r2SCAN run on Pt (space group Fm-3m) finished: density of states within about 0.2 eV of the Fermi level = 1.765 states/eV per atom, mean Fermi velocity = 4.276 10⁵ m/s, shear modulus (Hill average) = 54.65 GPa, Young's modulus (Hill average) = 153.7 GPa, elastic constant C11 = 332.6 GPa, elastic constant C12 = 244.0 GPa; vs expt.: shear modulus 60.9 GPa (fcc), Young's modulus 170 GPa (fcc, 293 K), C11 346.7 GPa (fcc, 298 K), C12 251 GPa (fcc)
vdW-DF2 run on TaCu (space group P63/mmc) finished: formation energy = 0.59 eV per atom
rSCAN run on InGa2PAs2 (space group Imm2), -3% biaxial strain in the (001) plane, other dimensions held finished: calculated band gap = 1.10 eV
PBE+U run on Ca₂CoCrO₅ (space group Cc) finished: formation energy = -2.53 eV per atom
MS2 run on rock-salt CaSe (space group Fm-3m) finished: volume = 26.3 Å³ per atom
MACE-MPA-0+D3(BJ) (machine-learned potential) run on PbTaSbO6 (space group F-43m) finished: volume = 13.9 Å³ per atom
PET-OMat-S (machine-learned potential) run on HfNb₂TaC₄ (space group R3m) finished: shear modulus (Hill average) = 171.6 GPa, Young's modulus (Hill average) = 426.2 GPa, elastic constant C11 = 492.6 GPa, elastic constant C12 = 150.3 GPa, elastic constant C13 = 181.8 GPa, elastic constant C33 = 463.5 GPa
PBE run on PtNi3GeSi3 (space group Pm), +1.2% biaxial strain in the (001) plane finished: longest distance from Si to its first shell of neighbours = 2.765 Å, strain normal to the (001) plane = -1.281 %
HSE06 run on Lu₂YSc₃O₉ (space group P3m1), +3% isotropic strain within the (0001) plane finished: calculated band gap = 4.99 eV
PET-OMat-S (machine-learned potential) run on MgCoTi₂O₆ (space group R3) finished: lowest optical phonon at the zone centre (negative if imaginary) = 168.2 cm⁻¹
PBEsol run on SnGeSe2 (space group Pm) finished: lattice constant a = 4.175 Å, lattice constant b = 4.062 Å, lattice constant c = 5.848 Å, density = 5.851 g/cm³, mean distance to the nearest neighbour = 2.701 Å, β of the conventional cell = 91.23 °
PBEsol run on Y₃In₂Al₃N₈ (space group Cm), -0.8% isotropic strain within the (001) plane finished: volume = 11.6 Å³ per atom
PBEsol run on SrBaHf₂O₆ (space group Fm3̄m) finished: calculated band gap = 3.60 eV
PBEsol+U run on V₂O₅ (space group Pbam) finished: calculated band gap = 1.43 eV; vs expt.: V2O5 (Pmmn): band gap 2.2 eV
mBJ run on Na₂Zn₂O₃ (space group P2₁/c), -3.6% isotropic strain within the (100) plane finished: electron effective mass = 0.43 electron masses
PBEsol run on SrHfTa₂O₈ (space group Cm), biaxially strained by +1.5% in the (001) plane, cell otherwise fixed finished: electron effective mass = 1.20 electron masses
PBEsol run on ZrTaTi2Si4 (space group Pmmm) finished: lattice constant a = 3.642 Å, lattice constant b = 4.442 Å, lattice constant c = 7.576 Å, density = 6.508 g/cm³, mean distance to the nearest neighbour = 2.611 Å, shortest distance from Si to its first shell of neighbours = 2.593 Å
PBE run on Be₃Zn₃S₄Se₂ (space group Cm), -0.5% [001] uniaxial strain finished: hole mass (harmonic mean over directions) = 0.435 m_e, energy relative to the unstrained cell = 0.187 meV/atom, uniaxial stress, positive in tension = -0.577 GPa
PBEsol run on Sc₅Y₂N₇ (space group C2/m) finished: volume = 12.1 Å³ per atom
r2SCAN run on InAuSb₂ (space group C2/m) (remark: doubtful) finished: mean Fermi velocity = 8.725 10⁵ m/s
SCAN run on Ba2CuTe3 (space group P-6) finished: density of states within about 0.2 eV of the Fermi level = 0.950 states/eV per atom
r2SCAN run on PtCuAsS₂ (space group Cmc2₁), under uniaxial strain of +2.4% in the [010] direction, other dimensions fixed finished: mean distance to the nearest neighbour = 2.307 Å, shortest distance from As to its first shell of neighbours = 2.288 Å, longest distance from As to its first shell of neighbours = 2.470 Å
r2SCAN run on PdNiIn₃ (space group P3m1), +1.5% [112̄0] uniaxial strain finished: density of states within about 0.2 eV of the Fermi level = 0.288 states/eV per atom
PBEsol run on TaAl₅ (space group R3̄c), +2.25% [0001] uniaxial strain finished: density of states within about 0.4 eV of the Fermi level = 0.303 states/eV per atom, uniaxial stress, positive in tension = 5.080 GPa